RPA@r2SCAN run on Cu2 La1 Mg1 (space group Fm-3m, No. 225) (remark: doubtful: it includes the strain energy of another functional's geometry) finished: E_form = -0.14 eV atom⁻¹
DFT (PBEsol) run on VW3C2N2 (space group P3m1) finished: density of states N(E) averaged over approximately E_F ± 0.2 eV = 0.268 states/eV per atom
DFT (PBEsol) run on Al1 Ni2 Ta1 (space group P4/mmm, No. 123) finished: bulk modulus B = 200 GPa
rev-vdW-DF2 run on Mo3 Re1 S6 Te2 (space group Imm2, No. 44), (010) biaxial strain, ε = +0.75% finished: density of states N(E) averaged over approximately E_F ± 0.4 eV = 0.307 states/eV per atom, energy difference ΔE with respect to the unstrained lattice = 1.247 meV per atom, average in-plane stress (tensile positive) = 1.414 GPa
OFR2 run on Co4 Mo1 Ti5 (space group P4/mmm, No. 123) finished: density of states N(E) averaged over approximately E_F ± 0.2 eV = 1.022 states/eV per atom
TPSS run on normal spinel Mg2TiO4 (space group Fd-3m, No. 227) finished: cell volume per atom = 10.7 Å3/atom
HSE06 hybrid DFT run on moganite (SiO2) (space group C2/c, No. 15) finished: computed energy gap = 7.79 eV [expt.: SiO2 (phase not stated): band gap 9.0 eV (indirect)]
r2SCAN+D4 run on C22H24S2 (space group P-1, No. 2), at p = 1 GPa finished: computed energy gap = 2.73 eV